Computed values

compound; case; theory; remark; result
gas-phase reaction Al(C2H5)F2 → AlHF2 + C2H4; -; ωB97M-V//PBE0-D3(BJ); this method missed its lab check on main-group barriers; activation enthalpy at 298 K (one step) 165.6 kJ/mol
the gas-phase reaction ZnCl2 + HF → ZnFCl + HCl; -; ωB97M(2)//PBE0-D3(BJ); "not checked against measurements; the saddle lies below the separated products; the barrier from the reactants' complex may be much higher"; activation enthalpy at 298 K (one step, from separated reactants) 34.7 kJ/mol
the gas-phase reaction ZnH(NEt2) → ZnH(NHEt) + C2H4; -; CCSD(T)//PBE0-D3(BJ); not checked against measurements; activation enthalpy at 298 K (one step) 269.8 kJ/mol
the gas-phase reaction Al(acac)I2 → Al(CH3)I2 + CH3C(O)CHCO; acac: acetylacetonate; r2SCAN-D4//PBE0-D3(BJ); "the same calculation in ωB97M-V missed its lab check on main-group barriers; the saddle lies below the separated products; a bond opens before this saddle, over an unknown barrier"; activation enthalpy at 298 K (one step) 267.3 kJ/mol
gas-phase reaction HF + Si(NH2)3 → H + SiF(NH2)3; "second reactant: a molecular model of a K centre, which is a threefold Si with an unpaired electron; surface modeled: silicon nitride"; ωB97M-V//ωB97X-D3(BJ); not checked against measurements; activation enthalpy at 298 K (from separated reactants, doublet path) 29.7 kJ/mol
gas-phase reaction SiH3CH3 → CH4 + SiH2; -; CCSD(T)//PBE0-D3(BJ); the same calculation in ωB97M-V missed its lab check on main-group barriers; activation enthalpy at 298 K (one step) 299.4 kJ/mol
WCl6 + CH3CH(CH3)OH → W(CH3CH(CH3)O)Cl5 + HCl (protonolysis, gas phase); -; ωB97M-V//ωB97X-D3(BJ) (ωB97X-V for some structures); this method missed its lab check on activation energies; activation enthalpy at 298 K (from separated reactants, singlet path) 54.4 kJ/mol
gas-phase reaction Mo(NtBu)2(StBu)2 + NH3 → Mo(NtBu)2(NH2)(StBu) + tBuSH; -; ωB97M(2)//PBE0-D3(BJ); "not checked against measurements; the barrier from the reactants' complex may be much higher"; activation enthalpy at 298 K (one step, from separated reactants) 89.8 kJ/mol
gas-phase reaction Si(CH3)3(OH) → Si(CH2)(CH3)2 + H2O; -; CCSD(T)//PBE0-D3(BJ); "the same calculation in ωB97M-V missed its lab check on main-group barriers; the saddle lies below the separated products"; activation enthalpy at 298 K (one step) 305.2 kJ/mol
vapor-phase conversion of WCl5 to W(N(CH3)2)Cl4 by ligand exchange with SiH3N(CH3)2 (byproduct SiH3Cl); -; PW6B95-D3(BJ)//ωB97X-D3(BJ); "not checked against measurements; strong spin-orbit coupling is left out"; activation enthalpy at 298 K (from separated reactants, doublet path) -10.3 kJ/mol
gas-phase reaction Rh(EtCp)(cod) → RhH(cod) + cyclo[C(CHCH3)CHCHCHCH]; cod: 1,5-cyclooctadiene; RPBE//PBE0-D3(BJ); the same calculation in ωB97M-V missed its lab check on main-group barriers; activation enthalpy at 298 K (one step) 285.7 kJ/mol
gas-phase reaction Mo(OMe)6 → MoH(OMe)5 + HCHO; -; ωB97M-V//PBE0-D3(BJ); not checked against measurements; "activation enthalpy at 298 K (one step) 203.7 kJ/mol; Gibbs energy of activation at 298 K and 1 bar (one step) 206 kJ/mol; Gibbs energy of activation at 500 K and 1 bar (one step) 206 kJ/mol; Gibbs energy of activation at 700 K and 1 bar (one step) 207 kJ/mol"
the gas-phase abstraction CuCl + H → Cu + HCl; -; PW6B95-D3(BJ)//ωB97X-D3(BJ); the same calculation in ωB97M-V missed its lab check on activation energies; activation enthalpy at 298 K (from separated reactants, doublet path) -44.8 kJ/mol
the gas-phase oxidative addition Ir(acac)(CO)2 + SiH4 → IrH(SiH3)(acac)(CO)2; acac: acetylacetonate; r2SCAN-D4//ωB97X-D3(BJ); the same calculation in ωB97M-V missed its lab check on activation energies; activation enthalpy at 298 K (from separated reactants, singlet path) 52.3 kJ/mol
gas-phase reaction SiH3OCH(CH2N(CH3)2)(CH3) → SiHOCH(CH2N(CH3)2)(CH3) + H2; -; PBE0-D3(BJ); the same calculation in ωB97M-V missed its lab check on main-group barriers; "activation enthalpy at 298 K (one step) 240.9 kJ/mol; activation entropy at 298 K and 1 bar (one step) -5 J/(mol K)"
the gas-phase reaction SiI3OCH(CH2N(CH3)2)(CH3) → CH3N(CH3)CH2CHCH2 + SiI3OH; -; PBE0-D3(BJ); the same calculation in ωB97M-V missed its lab check on main-group barriers; "activation enthalpy at 298 K (one step) 212.6 kJ/mol; activation entropy at 298 K and 1 bar (one step) 14 J/(mol K)"
gas-phase reaction Al(acac)3 + HF → AlF(acac)2 + Hacac; acac: acetylacetonato; ωB97M(2)//PBE0-D3(BJ); "not checked against measurements; the barrier from the reactants' complex may be much higher"; activation enthalpy at 298 K (one step, from separated reactants) 113.0 kJ/mol
the gas-phase reaction Al(OMe)3 → AlH(OMe)2 + HCHO; -; ωB97M-V//PBE0-D3(BJ); "not checked against measurements; the saddle lies below the separated products"; "activation enthalpy at 298 K (one step) 196.0 kJ/mol; Gibbs energy of activation at 298 K and 1 bar (one step) 194 kJ/mol; Gibbs energy of activation at 500 K and 1 bar (one step) 193 kJ/mol; Gibbs energy of activation at 700 K and 1 bar (one step) 191 kJ/mol"
oxidative addition RhCl(PF3)2(g) + H2O(g) → RhH(OH)Cl(PF3)2(g); -; PW6B95-D3(BJ)//ωB97X-D3(BJ); the same calculation in ωB97M-V missed its lab check on activation energies; activation enthalpy at 298 K (from separated reactants, singlet path) 73.3 kJ/mol
gas-phase reaction AlMe2Cl + H2O → AlMeCl(OH) + CH4; -; ωB97M-V//PBE0-D3(BJ); "not checked against measurements; the reactants first form a complex; the barrier from the reactants' complex may be much higher"; "activation enthalpy at 298 K (one step, from separated reactants) -12.4 kJ/mol; Gibbs energy of activation at 298 K and 1 bar (one step, from separated reactants) 34 kJ/mol; Gibbs energy of activation at 500 K and 1 bar (one step, from separated reactants) 65 kJ/mol; Gibbs energy of activation at 700 K and 1 bar (one step, from separated reactants) 95 kJ/mol"
gas-phase reaction ZrCl3(OEt) → ZrHCl3 + MeCHO; -; r2SCAN-D4//PBE0-D3(BJ); "not checked against measurements; the saddle lies below the separated products"; activation enthalpy at 298 K (one step) 212.2 kJ/mol
the gas-phase reaction TiCl3(OiPr) → TiHCl3 + Me2CO; -; ωB97M-V//PBE0-D3(BJ); "not checked against measurements; the saddle lies below the separated products; a structure keeps a stray imaginary mode"; "activation enthalpy at 298 K (one step) 195.4 kJ/mol; Gibbs energy of activation at 298 K and 1 bar (one step) 194 kJ/mol; Gibbs energy of activation at 500 K and 1 bar (one step) 194 kJ/mol; Gibbs energy of activation at 700 K and 1 bar (one step) 194 kJ/mol"
gas-phase reaction InH2(OEt) → InH2(OH) + C2H4; -; ωB97M(2)//PBE0-D3(BJ); not checked against measurements; activation enthalpy at 298 K (one step) 253.6 kJ/mol
gas-phase ligand-exchange reaction AlF3 + Si2H6 → AlHF2 + SiH3SiH2F; -; ωB97M-V//ωB97X-D3(BJ); "not checked against measurements; the saddle lies below the separated products"; activation enthalpy at 298 K (from separated reactants, singlet path) 29.5 kJ/mol